Relaxed structures from a DFT study of the reaction Si-N + HBr → Si-Br + H-N of one molecule with one Si-N bond in amorphous Hf2Si2O5N2

They can include metastable forms, forms that only their symmetry keeps from distorting, and reference structures, such as a clean host or a free molecule. Many lattices were held, and may come from another functional. Learned potentials proposed many of the starting structures, and made any amorphous part.

A cell of the film after the reaction (1 Br, 1 H, 20 Hf, 20 N, 50 O and 20 Si atoms), relaxed in r2SCAN+rVV10:
112
Lattice="11.173 -0.1768 -0.0694 -0.1798 10.9036 -0.0753 -0.0705 -0.0753 11.4822" pbc="T T T"
Si 7.148 10.164 -0.081
O 7.74 0.827 0.137
O 3.291 8.751 0.323
O 4.867 4.994 0.466
O 9.585 6.054 0.511
N 5.708 7.519 0.575
Hf 9.736 8.215 0.773
O 4.144 0.313 0.918
O 0.712 4.65 0.953
N 6.654 3.28 1.051
Hf 3.775 6.695 1.095
Si 7.532 1.893 1.389
O 6.885 9.797 1.545
O 10.067 10.01 1.452
Si 6.64 8.162 1.806
Si 0.391 0.215 1.939
H 1.819 9.43 1.882
O 1.455 1.558 1.964
O 9.057 2.119 1.975
O 8.179 7.608 2.048
O 0.029 7.54 2.107
O 3.231 4.99 2.203
Hf 1.89 3.535 2.334
Hf 10.482 5.412 2.308
Hf 5.103 3.99 2.443
O 3.714 2.494 2.522
O 6.666 1.272 2.634
N 1.383 10.038 2.598
Hf 3.291 0.57 2.702
O 5.825 5.776 2.897
N 3.16 7.58 2.91
O 8.759 5.147 3.134
Si 10.034 2.218 3.247
N 11.051 3.564 3.201
O 10.855 0.716 3.347
N 6.168 8.269 3.458
N 4.317 10.029 3.625
Hf 1.309 7.979 3.698
Si 4.455 8.261 3.742
Hf 6.391 10.592 3.67
Hf 7.421 6.397 3.842
O 5.462 3.634 4.393
O 2.2 3.714 4.367
N 0.139 6.412 4.643
O 10.72 8.782 4.633
O 8.103 10.701 4.593
O 9.339 2.256 4.718
N 2.622 0.87 4.817
Hf 0.513 10.782 4.963
O 8.743 7.082 5.306
O 4.244 7.908 5.347
O 1.929 9.265 5.299
Si 2.294 2.415 5.366
Hf 0.123 4.32 5.369
O 5.709 0.751 5.524
Si 10.318 7.424 5.478
Si 8.994 0.886 5.624
Hf 3.759 10.17 5.618
Si 5.667 4.409 5.759
N 6.748 5.744 5.802
O 0.756 2.438 5.906
N 10.379 0.192 6.289
O 4.313 5.327 6.307
O 3.23 2.922 6.587
O 1.697 5.12 6.648
O 7.984 1.506 6.709
Si 6.354 1.571 6.822
O 5.472 9.338 6.764
Hf 5.503 7.279 6.949
N 5.881 3.244 7.001
Si 3.131 4.463 7.033
N 10.138 4.67 6.964
Hf 8.402 5.94 7.206
N 10.278 7.408 7.239
O 3.635 0.082 7.519
Si 10.77 0.341 7.919
Hf 0.564 6.17 7.987
O 7.511 7.77 7.972
O 1.204 0.176 8.123
O 6.094 0.86 8.255
O 7.934 4.04 8.355
O 6.089 5.705 8.412
Si 6.292 4.053 8.463
O 10.566 1.783 8.569
O 3.297 4.537 8.623
O 1.788 7.611 8.557
Hf 5.003 10.069 8.568
O 9.688 10.181 8.643
Si 2.657 0.443 8.793
Hf 9.941 3.557 8.806
O 4.902 7.901 8.812
Hf 9.327 8.334 8.953
O 3.077 1.929 9.257
O 9.001 6.18 9.407
N 0.393 4.905 9.579
Si 3.615 3.377 9.743
N 3.099 10.137 9.748
N 5.391 3.48 9.843
Hf 6.353 7.424 10.162
Hf 1.713 8.282 10.358
O 10.806 8.063 10.473
N 5.611 9.816 10.58
O 9.159 3.724 10.664
Si 8.772 5.263 10.761
N 8.039 8.735 10.784
O 7.117 5.395 10.885
O 2.582 3.754 10.961
Si 1.389 4.962 10.971
Br 0.688 0.283 11.085
N 2.144 6.465 11.212
Si 3.997 10.002 11.219
Si 6.038 4.155 11.288

A cell of the film with the gas or its products, at a minimum along the reaction's path (1 Br, 1 H, 20 Hf, 20 N, 50 O and 20 Si atoms), relaxed in r2SCAN+rVV10:
112
Lattice="11.173 -0.1768 -0.0694 -0.1798 10.9036 -0.0753 -0.0705 -0.0753 11.4822" pbc="T T T"
Si 7.066 10.159 0.007
O 3.32 8.682 0.289
O 7.568 0.8 0.419
O 4.805 5.007 0.457
O 9.595 6.168 0.509
N 5.74 7.507 0.594
Hf 9.773 8.298 0.739
O 0.66 4.656 0.932
O 4.117 0.267 0.967
N 6.532 3.286 1.097
Hf 3.764 6.693 1.105
O 10.282 10.197 1.084
O 1.316 1.451 1.638
Si 7.372 1.93 1.562
O 6.794 9.783 1.626
Si 6.648 8.14 1.851
O 8.887 2.21 2.099
O 0.019 7.631 2.081
O 8.225 7.697 2.079
Si 0.345 0.237 2.155
O 3.143 4.937 2.17
Hf 1.818 3.462 2.257
Hf 10.492 5.481 2.33
O 3.581 2.399 2.489
Hf 4.972 3.942 2.475
Hf 3.184 0.43 2.725
O 6.473 1.347 2.788
O 5.813 5.699 2.902
N 3.157 7.542 2.927
N 1.23 10.127 2.91
O 8.751 5.167 3.084
N 11.031 3.59 3.166
Si 9.952 2.309 3.279
O 10.735 0.813 3.373
N 6.158 8.203 3.502
Hf 1.305 8.089 3.637
N 4.287 9.97 3.642
Hf 6.337 10.594 3.715
Si 4.444 8.212 3.77
Hf 7.394 6.365 3.857
O 2.171 3.685 4.307
O 5.334 3.634 4.434
O 8.284 -0.085 4.59
N 0.101 6.41 4.589
O 10.699 8.797 4.687
N 2.675 0.869 4.84
O 9.366 2.388 4.799
Hf 0.568 10.787 4.997
Si 2.315 2.42 5.334
Hf 0.101 4.292 5.348
O 8.736 7.047 5.311
O 4.241 7.899 5.385
O 1.923 9.254 5.382
O 5.637 0.745 5.516
Si 10.314 7.413 5.459
Si 8.979 0.954 5.618
Hf 3.749 10.139 5.64
O 0.765 2.393 5.842
Si 5.615 4.434 5.774
N 6.725 5.742 5.82
N 10.32 0.228 6.306
O 4.281 5.359 6.341
O 7.881 1.557 6.622
O 3.219 2.937 6.574
O 1.67 5.088 6.626
Si 6.266 1.604 6.786
O 5.48 9.346 6.79
N 5.844 3.282 7.023
Si 3.108 4.467 7.044
N 10.123 4.657 6.975
Hf 5.502 7.292 6.975
Hf 8.412 5.962 7.215
N 10.265 7.412 7.243
O 3.632 0.024 7.551
Si 10.865 0.403 7.88
O 7.512 7.823 7.946
O 1.255 0.108 8.044
Hf 0.544 6.15 7.957
O 5.957 0.88 8.197
O 7.918 4.131 8.371
O 10.941 1.886 8.494
Si 6.272 4.103 8.473
O 6.04 5.746 8.459
O 1.837 7.536 8.523
O 3.276 4.521 8.636
Hf 4.973 10.058 8.59
O 9.885 10.242 8.727
Si 2.647 0.428 8.788
Hf 9.936 3.509 8.812
O 4.903 7.923 8.849
Hf 9.341 8.402 8.919
O 3.068 1.909 9.261
Br 8.393 1.289 9.519
O 8.917 6.316 9.453
N 0.36 4.933 9.569
Si 3.594 3.363 9.754
N 2.971 10.157 9.832
H 7.181 1.963 9.886
N 5.392 3.481 9.861
Hf 6.382 7.428 10.182
Hf 1.751 8.197 10.324
O 10.858 8.161 10.448
N 5.567 9.855 10.602
O 9.226 3.836 10.691
Si 8.779 5.345 10.78
N 8.025 8.807 10.811
O 7.113 5.39 10.929
O 2.53 3.714 10.957
Si 1.353 4.947 10.963
N 2.147 6.42 11.215
Si 3.953 9.988 11.249
Si 6.002 4.184 11.326

A cell of the film with the gas or its products, at a minimum along the reaction's path (1 Br, 1 H, 20 Hf, 20 N, 50 O and 20 Si atoms), relaxed in r2SCAN+rVV10:
112
Lattice="11.173 -0.1768 -0.0694 -0.1798 10.9036 -0.0753 -0.0705 -0.0753 11.4822" pbc="T T T"
Si 7.04 10.167 -0.005
O 3.328 8.692 0.263
O 7.721 0.755 0.46
O 4.79 4.983 0.463
O 9.571 6.148 0.517
N 5.75 7.492 0.532
Hf 9.755 8.296 0.73
O 0.64 4.667 0.931
O 3.989 0.294 0.966
N 6.481 3.216 1.075
Hf 3.766 6.696 1.083
O 10.283 10.191 1.082
Si 7.382 1.906 1.553
O 6.738 9.774 1.606
O 1.273 1.469 1.665
Si 6.623 8.13 1.814
O 8.874 2.276 2.104
O -0.002 7.646 2.078
O 8.206 7.71 2.061
Si 0.317 0.243 2.18
O 3.128 4.945 2.169
Hf 1.802 3.472 2.263
Hf 10.484 5.491 2.337
O 3.558 2.406 2.514
Hf 4.955 3.937 2.465
Hf 3.153 0.438 2.755
O 6.486 1.312 2.773
O 5.819 5.688 2.877
N 3.138 7.552 2.906
N 1.201 10.142 2.943
O 8.743 5.179 3.087
N 11.021 3.6 3.174
Si 9.936 2.325 3.288
O 10.692 0.815 3.388
N 6.132 8.194 3.469
Hf 1.291 8.105 3.639
N 4.268 9.975 3.645
Hf 6.328 10.568 3.704
Hf 7.38 6.374 3.844
Si 4.423 8.215 3.758
O 2.153 3.689 4.317
O 5.321 3.643 4.428
O 8.259 -0.084 4.609
N 0.088 6.425 4.583
O 10.683 8.811 4.711
O 9.344 2.399 4.804
N 2.655 0.871 4.869
Hf 0.553 10.794 5.047
Si 2.296 2.425 5.346
Hf 0.097 4.305 5.342
O 8.724 7.054 5.304
O 4.239 7.899 5.374
O 1.913 9.25 5.397
O 5.621 0.745 5.502
Si 10.299 7.418 5.461
Si 8.955 0.966 5.625
Hf 3.742 10.135 5.648
Si 5.604 4.442 5.766
N 6.714 5.75 5.808
O 0.743 2.402 5.853
N 10.279 0.246 6.343
O 4.277 5.373 6.342
O 7.861 1.587 6.623
O 3.205 2.952 6.577
O 1.663 5.111 6.601
Si 6.242 1.611 6.764
O 5.46 9.348 6.797
N 5.826 3.287 7.013
Si 3.095 4.486 7.032
N 10.12 4.671 6.965
Hf 5.503 7.305 6.975
Hf 8.386 5.967 7.202
N 10.253 7.407 7.249
O 3.658 0.052 7.551
O 1.266 0.163 7.938
Si 10.854 0.423 7.907
Hf 0.551 6.172 7.942
O 7.516 7.825 7.899
O 5.984 0.882 8.183
O 7.914 4.135 8.35
O 6.055 5.739 8.45
Si 6.264 4.084 8.472
O 1.847 7.552 8.518
O 10.948 1.891 8.562
O 3.224 4.548 8.626
Hf 4.97 10.07 8.613
Si 2.632 0.445 8.754
Hf 9.938 3.527 8.773
O 9.988 10.211 8.782
O 4.976 7.937 8.882
Hf 9.34 8.41 8.919
O 3.027 1.926 9.243
Br 8.21 1.319 9.443
O 8.784 6.355 9.508
N 0.326 4.978 9.563
Si 3.553 3.38 9.732
N 5.334 3.493 9.833
N 2.926 10.167 9.811
Hf 6.465 7.318 10.142
Hf 1.741 8.205 10.323
O 10.838 8.125 10.447
H 9.22 1.244 10.455
N 5.518 10.017 10.622
O 9.242 3.813 10.663
Si 8.759 5.309 10.796
N 7.998 8.82 10.786
O 2.492 3.726 10.94
O 7.095 5.306 10.942
Si 1.328 4.963 10.961
N 2.137 6.427 11.214
Si 3.91 10.036 11.24
Si 5.958 4.121 11.311

A cell of the film after the reaction (1 Br, 1 H, 20 Hf, 20 N, 50 O and 20 Si atoms), relaxed in r2SCAN+rVV10:
112
Lattice="11.173 -0.1768 -0.0694 -0.1798 10.9036 -0.0753 -0.0705 -0.0753 11.4822" pbc="T T T"
Si 7.086 10.172 -0.066
O 3.426 8.683 0.334
O 7.861 0.733 0.379
O 4.821 4.924 0.378
N 5.845 7.424 0.487
O 9.575 6.193 0.586
Hf 9.77 8.338 0.718
O 4.076 0.325 1.023
O 0.649 4.742 0.982
N 6.478 3.105 1.11
Hf 3.86 6.663 1.079
O 10.317 10.217 1.081
Si 7.503 1.846 1.524
O 6.741 9.774 1.544
O 1.295 1.531 1.62
Si 6.67 8.134 1.759
O 0.057 7.678 2.013
Si 0.369 0.291 2.137
O 8.983 2.298 2.051
O 3.189 4.916 2.145
O 8.252 7.758 2.067
Hf 1.822 3.481 2.274
Hf 10.52 5.528 2.37
O 3.582 2.409 2.546
Hf 4.994 3.906 2.491
Hf 3.22 0.438 2.797
O 6.685 1.236 2.789
O 5.83 5.684 2.815
N 3.198 7.512 2.89
N 1.276 10.181 2.868
O 8.755 5.179 3.062
N 11.037 3.615 3.249
Si 9.946 2.324 3.332
O 10.767 0.832 3.386
N 6.155 8.179 3.412
Hf 1.363 8.134 3.545
N 4.291 9.943 3.671
Hf 6.377 10.495 3.698
Hf 7.392 6.372 3.799
Si 4.461 8.183 3.758
O 2.24 3.695 4.33
O 5.416 3.634 4.439
N 0.18 6.498 4.519
O 10.721 8.861 4.567
O 8.117 10.573 4.583
O 9.203 2.221 4.772
N 2.688 0.88 4.905
Hf 0.596 10.787 4.974
O 8.817 7.111 5.159
Hf 0.315 4.428 5.331
O 1.941 9.229 5.34
Si 2.351 2.438 5.392
Si 10.382 7.503 5.379
O 4.314 7.83 5.367
O 5.659 0.671 5.493
Si 8.975 0.787 5.619
Hf 3.772 10.099 5.684
Si 5.753 4.378 5.8
N 6.81 5.737 5.789
O 0.817 2.509 5.94
N 10.402 0.205 6.305
O 4.45 5.319 6.428
O 3.314 2.971 6.59
O 1.86 5.248 6.592
O 7.905 1.236 6.734
Si 6.297 1.47 6.795
N 10.333 4.789 6.886
O 5.403 9.281 6.857
N 6.038 3.189 7
Hf 8.566 6.06 7.006
Hf 5.556 7.23 7.01
Si 3.209 4.495 7.078
N 10.324 7.522 7.179
O 3.204 10.762 7.524
Hf 0.672 6.298 7.902
O 7.522 7.695 7.859
Si 10.683 0.389 7.956
O 5.737 0.791 8.147
O 8.14 4.385 8.097
O 0.993 -0.017 8.438
O 10.75 1.893 8.506
Si 6.563 3.918 8.473
O 6.013 5.503 8.639
O 1.946 7.666 8.571
Hf 10.021 3.646 8.721
O 3.229 4.519 8.68
Hf 4.844 9.966 8.667
O 9.446 10.357 8.682
Si 2.489 0.342 8.879
O 5.054 7.842 8.925
Hf 9.318 8.457 8.94
O 2.864 1.877 9.238
Br 7.771 2.118 9.539
N 0.427 5.114 9.518
O 8.745 6.44 9.634
Si 3.381 3.317 9.762
H 5.431 2.225 9.864
N 5.185 3.223 9.906
N 2.931 10.157 9.943
Hf 6.561 7.128 10.107
Hf 1.779 8.241 10.397
O 10.855 8.229 10.395
N 5.535 10.103 10.608
O 9.522 3.94 10.661
N 8.014 8.806 10.756
O 7.17 5.111 10.944
Si 8.833 5.328 10.852
O 2.38 3.707 10.982
Si 1.315 5.034 10.991
Si 5.983 3.992 11.333
N 2.192 6.449 11.255
Si 3.977 10.043 11.32

A cell of the film with the gas or its products, at a minimum along the reaction's path (1 Br, 1 H, 20 Hf, 20 N, 50 O and 20 Si atoms), relaxed in r2SCAN+rVV10:
112
Lattice="11.173 -0.1768 -0.0694 -0.1798 10.9036 -0.0753 -0.0705 -0.0753 11.4822" pbc="T T T"
Si 7.111 10.174 -0.088
O 7.704 0.839 0.139
O 3.334 8.649 0.3
O 4.826 4.974 0.467
O 9.61 6.095 0.489
N 5.748 7.505 0.602
Hf 9.803 8.224 0.715
O 4.13 0.235 0.996
O 0.688 4.592 0.958
N 6.593 3.273 1.05
Hf 3.793 6.66 1.121
O 10.337 10.091 1.13
Si 7.443 1.885 1.403
O 6.889 9.814 1.546
O 1.416 1.388 1.82
Si 6.695 8.173 1.807
O 0.049 7.548 2.049
O 8.252 7.676 2.038
O 8.924 2.117 2.059
Si 0.382 0.158 2.203
O 3.177 4.901 2.2
Hf 1.859 3.438 2.331
Hf 10.492 5.408 2.344
O 3.634 2.384 2.528
Hf 5.032 3.904 2.456
O 6.519 1.27 2.609
Hf 3.205 0.419 2.754
O 5.79 5.695 2.911
N 3.199 7.511 2.93
N 1.272 10.041 2.929
O 8.727 5.135 3.057
N 11.016 3.519 3.192
Si 9.947 2.223 3.282
O 10.732 0.727 3.386
N 6.197 8.231 3.45
Hf 1.328 8 3.614
N 4.297 9.947 3.663
Hf 6.336 10.593 3.652
Hf 7.392 6.353 3.83
Si 4.486 8.195 3.757
O 2.161 3.632 4.364
O 5.397 3.573 4.407
O 8.262 -0.15 4.551
N 0.104 6.325 4.559
O 10.732 8.69 4.619
O 9.344 2.281 4.803
N 2.67 0.818 4.875
Hf 0.596 10.665 4.981
O 8.75 6.99 5.298
Si 2.294 2.357 5.391
Hf 0.095 4.237 5.374
Si 10.33 7.34 5.436
O 4.318 7.846 5.364
O 1.954 9.167 5.402
O 5.666 0.701 5.532
Si 8.984 0.834 5.609
Hf 3.766 10.102 5.661
Si 5.646 4.366 5.757
N 6.74 5.69 5.784
O 0.75 2.351 5.911
N 10.318 0.007 6.226
O 4.31 5.291 6.327
O 3.22 2.893 6.607
O 1.679 5.07 6.628
O 7.933 1.373 6.7
Si 6.321 1.517 6.826
O 5.435 9.324 6.83
N 5.887 3.204 7.002
Si 3.117 4.436 7.038
N 10.139 4.676 6.984
Hf 5.525 7.257 6.978
Hf 8.39 5.91 7.192
N 10.3 7.409 7.22
O 3.523 -0.02 7.577
Si 10.685 0.33 7.82
O 7.523 7.781 7.886
Hf 0.564 6.132 7.969
O 10.32 1.847 8.112
O 1.096 0.244 8.241
O 6.01 0.824 8.262
O 7.94 4.03 8.344
O 6.119 5.688 8.395
Si 6.297 4.03 8.455
O 1.859 7.519 8.538
O 3.269 4.514 8.631
Hf 4.918 10.047 8.612
O 9.653 10.273 8.748
Si 2.577 0.429 8.845
Hf 9.928 3.546 8.837
O 4.909 7.881 8.856
Hf 9.325 8.351 8.872
O 3.084 1.899 9.271
O 8.932 6.254 9.43
N 0.383 4.908 9.592
Si 3.608 3.358 9.745
N 5.384 3.483 9.838
N 2.94 10.149 9.872
Hf 6.376 7.425 10.199
H 10.152 0.496 10.267
Hf 1.759 8.17 10.341
O 10.86 8.145 10.402
N 5.56 9.827 10.602
O 9.08 3.768 10.669
Si 8.741 5.309 10.775
N 8.032 8.77 10.762
Br 11.028 1.474 10.892
O 7.085 5.413 10.911
O 2.558 3.699 10.962
Si 1.377 4.919 10.991
N 2.152 6.397 11.249
Si 6.012 4.16 11.293
Si 3.953 9.964 11.272

A cell of the film after the reaction (1 Br, 1 H, 20 Hf, 20 N, 50 O and 20 Si atoms), relaxed in r2SCAN+rVV10:
112
Lattice="11.173 -0.1768 -0.0694 -0.1798 10.9036 -0.0753 -0.0705 -0.0753 11.4822" pbc="T T T"
Si 6.889 0.024 0.204
O 3.33 8.637 0.205
O 9.728 6.092 0.401
O 6.542 1.548 0.475
Hf 9.96 8.196 0.539
O 10.725 10.014 0.832
O 0.702 4.607 0.888
N 5.798 7.755 0.886
O 4.004 0.205 0.998
Hf 3.773 6.796 1.118
N 6.282 3.874 1.391
O 6.889 10.224 1.641
O 1.385 1.43 1.658
Si 7.048 2.417 1.737
O 8.451 8.122 1.89
Si 6.875 8.529 1.879
O 8.652 2.412 2.039
O 3.206 4.942 1.989
O 0.156 7.556 1.98
Si 0.4 0.192 2.1
Hf 1.82 3.408 2.157
Hf 10.509 5.455 2.288
O 3.602 2.391 2.486
Hf 3.222 0.43 2.803
Hf 4.802 4.041 2.844
O 8.663 5.342 2.885
N 3.251 7.656 2.946
O 10.507 0.77 3.044
O 6.361 1.725 3.036
N 1.241 10.166 3.017
Si 9.858 2.291 3.119
N 11.012 3.525 3.06
O 5.483 5.879 3.237
N 6.403 8.385 3.522
Hf 1.347 8.046 3.574
Si 4.65 8.221 3.744
N 4.41 10.003 3.684
Hf 6.541 -0.059 3.864
Hf 7.315 6.399 3.863
O 2.249 3.652 4.225
N 0.153 6.297 4.434
O 8.33 -0.041 4.602
O 9.415 2.373 4.706
O 5.238 3.504 4.668
O 10.827 8.687 4.697
N 2.798 0.839 4.899
Hf 0.73 10.69 5.06
O 8.813 6.89 5.182
Si 2.413 2.406 5.311
Hf 0.15 4.191 5.258
O 4.492 7.863 5.348
Si 10.385 7.261 5.354
O 2.054 9.199 5.458
Si 9.082 0.975 5.602
O 5.783 0.719 5.669
Hf 3.886 10.056 5.694
O 0.848 2.349 5.767
N 6.81 5.57 5.786
Si 5.651 4.34 5.942
N 10.432 0.231 6.229
O 4.368 5.339 6.464
O 3.251 2.941 6.585
O 1.728 5.049 6.576
O 8.066 1.564 6.713
Si 6.45 1.543 6.95
N 10.215 4.428 6.902
O 5.531 9.301 6.888
Si 3.147 4.457 7.095
Hf 8.51 5.704 7.084
Hf 5.68 7.231 7.062
N 10.371 7.165 7.09
N 5.878 3.168 7.171
O 3.756 0.079 7.57
O 7.656 7.589 7.62
Si 10.816 0.251 7.857
O 1.276 0.177 8.041
Hf 0.59 5.993 7.961
O 6.26 0.779 8.363
O 7.983 3.907 8.411
O 1.974 7.341 8.409
O 6.144 5.624 8.483
O 9.869 9.924 8.46
Si 6.352 3.987 8.599
O 10.567 1.59 8.693
O 3.314 4.465 8.685
Hf 9.391 8.094 8.721
Hf 5.051 10.051 8.657
Si 2.696 0.43 8.766
Hf 10.001 3.415 8.826
O 5.064 7.923 8.938
O 9.267 5.927 9.224
O 3.104 1.889 9.313
N 0.51 4.694 9.54
Si 3.673 3.326 9.808
N 2.991 10.124 9.788
N 5.441 3.426 9.997
Hf 1.834 8.111 10.168
O -0.189 8.188 10.264
Hf 6.207 7.212 10.473
N 8.164 8.066 10.518
H 7.945 9.075 10.484
Br 8.749 0.331 10.727
O 9.274 3.668 10.702
Si 8.923 5.221 10.691
N 5.561 9.953 10.705
Si 1.443 4.896 10.949
O 7.281 5.345 10.897
O 2.676 3.702 11.058
O 4.882 5.625 11.231
N 2.135 6.41 11.206
Si 3.908 9.983 11.244
Si 5.94 4.401 11.342

A cell of the film with the gas or its products, at a minimum along the reaction's path (1 Br, 1 H, 20 Hf, 20 N, 50 O and 20 Si atoms), relaxed in r2SCAN+rVV10:
112
Lattice="11.173 -0.1768 -0.0694 -0.1798 10.9036 -0.0753 -0.0705 -0.0753 11.4822" pbc="T T T"
Si 7.166 10.265 -0.057
O 7.712 0.947 0.136
O 4.841 5.05 0.473
O 9.617 6.191 0.462
N 5.79 7.568 0.729
Hf 9.823 8.322 0.698
O 0.61 4.589 0.942
N 6.724 3.464 1.052
Hf 3.767 6.687 1.126
O 10.293 10.223 1.095
O 3.699 10.459 1.228
Si 7.489 2.017 1.401
O 6.933 9.939 1.582
O 1.321 1.448 1.692
Si 6.747 8.305 1.875
O 0.048 7.644 2.048
O 8.975 2.166 2.051
O 8.301 7.791 2.083
Si 0.326 0.25 2.203
O 3.161 4.917 2.193
Hf 1.823 3.456 2.268
Hf 10.489 5.492 2.314
O 3.622 2.354 2.427
Hf 5.039 3.953 2.449
O 6.534 1.414 2.607
Hf 3.128 0.437 2.867
O 5.758 5.739 2.942
N 3.217 7.664 2.888
O 8.73 5.202 3.025
N 1.184 10.135 2.979
N 11.017 3.61 3.186
Si 9.952 2.322 3.303
O 10.736 0.831 3.431
N 6.224 8.343 3.505
Hf 1.322 8.088 3.612
Hf 6.343 10.757 3.724
Hf 7.391 6.413 3.81
Si 4.505 8.316 3.765
N 4.331 10.075 3.773
O 2.147 3.603 4.295
O 5.337 3.619 4.4
N 0.117 6.426 4.533
O 8.27 -0.006 4.648
O 10.679 8.784 4.653
O 9.334 2.418 4.817
N 2.596 0.86 4.972
Hf 0.531 10.717 5.039
Hf 0.106 4.336 5.344
O 8.757 7.027 5.272
Si 2.273 2.434 5.432
Si 10.325 7.398 5.427
O 4.304 7.94 5.368
O 1.919 9.206 5.419
O 5.711 0.828 5.585
Si 8.997 1.001 5.685
Si 5.628 4.444 5.728
N 6.751 5.736 5.73
Hf 3.719 10.133 5.72
O 0.771 2.55 6.048
N 10.363 0.28 6.342
O 4.328 5.405 6.317
O 3.275 3.025 6.551
O 1.695 5.188 6.56
O 7.97 1.545 6.803
O 5.446 9.443 6.825
Si 6.337 1.642 6.88
N 10.134 4.702 6.95
N 5.881 3.311 6.997
Si 3.122 4.556 7.009
Hf 5.581 7.365 6.96
Hf 8.381 5.963 7.16
N 10.315 7.446 7.196
O 3.552 0.062 7.622
O 7.565 7.872 7.779
Hf 0.545 6.165 7.935
Si 10.699 0.396 7.991
O 1.097 0.142 8.316
O 6.018 0.95 8.333
O 7.939 4.087 8.336
O 6.207 5.817 8.305
Si 6.304 4.174 8.414
O 1.892 7.509 8.493
O 3.227 4.633 8.606
Hf 4.942 10.118 8.619
O 10.559 1.82 8.698
O 9.559 10.273 8.695
Hf 9.914 3.601 8.809
O 4.953 7.982 8.825
Hf 9.312 8.38 8.842
Si 2.569 0.494 8.869
O 2.935 2.051 9.123
O 8.982 6.287 9.37
N 0.34 4.96 9.569
Si 3.553 3.461 9.715
N 5.374 3.716 9.784
N 2.947 10.216 9.901
H 5.518 1.661 10.253
Hf 6.325 7.589 10.32
Hf 1.743 8.161 10.275
O 10.849 8.216 10.385
N 5.615 9.841 10.627
O 9.117 3.839 10.656
Si 8.773 5.388 10.738
N 8.037 8.828 10.795
O 2.51 3.795 10.938
O 7.116 5.548 10.873
Si 1.292 4.968 10.99
Si 6.057 4.308 11.281
N 2.01 6.444 11.33
Si 3.97 9.858 11.257
Br 4.635 1.574 11.399
O 3.486 8.31 11.362

A cell of the film with the gas or its products, at a minimum along the reaction's path (1 Br, 1 H, 20 Hf, 20 N, 50 O and 20 Si atoms), relaxed in r2SCAN+rVV10:
112
Lattice="11.173 -0.1768 -0.0694 -0.1798 10.9036 -0.0753 -0.0705 -0.0753 11.4822" pbc="T T T"
Si 7.087 10.272 -0.074
O 7.624 0.959 0.164
O 4.912 5.03 0.153
O 3.368 8.533 0.217
O 9.747 6.242 0.417
N 5.756 7.592 0.646
Hf 9.786 8.373 0.691
O 0.52 4.773 1.069
Hf 3.848 6.62 1.08
O 10.291 10.266 1.088
N 6.703 3.434 1.196
O 3.991 10.816 1.186
Si 7.496 1.989 1.469
O 6.915 9.911 1.572
O 1.305 1.52 1.659
Si 6.716 8.272 1.822
O 9.023 2.159 2.025
O 3.218 4.851 2.046
O 8.268 7.747 2.028
O 0.026 7.721 2.051
Si 0.344 0.3 2.173
Hf 1.795 3.482 2.27
Hf 10.459 5.578 2.379
O 3.587 2.388 2.546
Hf 5.039 3.893 2.48
O 6.575 1.373 2.684
O 5.712 5.744 2.817
Hf 3.173 0.454 2.857
N 3.229 7.559 2.891
N 1.239 10.182 2.902
O 8.674 5.198 2.992
Si 9.934 2.34 3.338
N 11 3.647 3.27
O 10.771 0.856 3.431
N 6.201 8.291 3.458
Hf 1.373 8.139 3.556
Hf 6.317 10.659 3.701
Hf 7.327 6.383 3.791
Si 4.489 8.238 3.778
N 4.292 9.998 3.769
O 2.22 3.681 4.324
O 5.343 3.692 4.449
N 0.204 6.511 4.532
O 10.672 8.859 4.562
O 8.03 10.707 4.615
O 9.158 2.293 4.761
N 2.621 0.876 4.951
Hf 0.535 10.766 5.002
O 8.811 7.034 5.152
Hf 0.328 4.456 5.339
Si 2.321 2.449 5.427
Si 10.358 7.491 5.368
O 4.34 7.856 5.382
O 1.91 9.217 5.374
O 5.647 0.779 5.572
Si 8.927 0.896 5.649
Hf 3.712 10.127 5.728
Si 5.669 4.437 5.817
N 6.749 5.773 5.768
O 0.803 2.566 6.006
N 10.346 0.265 6.295
O 3.332 2.943 6.594
O 4.401 5.335 6.576
O 7.923 1.395 6.813
O 1.862 5.152 6.772
Si 6.301 1.571 6.871
N 10.328 4.83 6.865
O 5.33 9.398 6.898
N 5.981 3.276 7.036
Hf 8.507 6.061 7.048
Hf 5.567 7.323 7.037
N 10.317 7.557 7.14
Si 3.231 4.408 7.243
O 3.335 -0.046 7.664
O 7.54 7.851 7.741
Hf 0.616 6.317 7.903
Si 10.55 0.344 7.963
O 8.192 4.201 7.957
O 5.878 0.894 8.287
O 0.631 10.651 8.319
Si 6.609 4.134 8.391
O 6.22 5.733 8.51
O 10.572 1.811 8.61
O 1.943 7.634 8.551
O 9.229 10.374 8.624
Hf 10.043 3.653 8.673
Hf 4.809 10.107 8.682
Hf 9.285 8.465 8.834
Si 2.273 0.235 8.881
O 3.336 4.218 8.853
O 4.952 7.932 8.907
O 2.152 1.84 9.076
O 8.923 6.394 9.351
N 0.32 5.154 9.547
H 6.501 2.404 9.905
Si 2.878 3.032 9.876
N 6.441 3.417 9.874
N 2.846 10.169 9.992
Hf 6.402 7.456 10.273
Hf 1.716 8.182 10.376
O 10.82 8.284 10.367
O 9.218 3.909 10.493
N 5.527 9.907 10.633
Si 8.883 5.45 10.701
N 8.002 8.856 10.773
Br 4.315 1.941 11.05
O 1.963 3.625 11.056
Si 1.13 5.072 11.054
O 7.275 5.605 11.075
Si 6.268 4.27 11.331
N 2.092 6.408 11.301
Si 3.94 9.897 11.338
